Computed values

Y4AuCu2Zn in R-3m, (10-10) surface, 4.3 Å film by r2SCAN+SOC (remark: doubtful: it includes the strain energy of another functional's geometry) => surface energy 1.23 J/m²